Calculated properties

formula; space group; case; functional; nearest-neighbour O–Se distance, charge state +2 [Å]; nearest-neighbour O–Se distance, charge state 0 [Å]; nearest-neighbour O–Sb distance, charge state -2 [Å]
orthorhombic antimony selenide; Pnma, orthorhombic; O_i; DD-RSH-CAM; 1.79; 1.76; 2.07